First-principles data

an isolated slab with 2 metal-atom layers built from bulk P21/c Hf0.5Zr0.5O2 in the (001) orientation (2 H2O adsorbed on each side of the slab per 27 Å² cell, alternating Hf and Zr cation planes) was studied in one-shot HSE06 on r2SCAN+rVV10 orbitals and geometries (remark: this method missed its lab check; sensitive to the arrangement of H; the k-mesh can miss a band edge), where its bulk-referenced ionization potential on the side with the higher vacuum level equals 7.18 eV and its bulk-referenced IP of the surface with the lower vacuum energy equals 6.94 eV.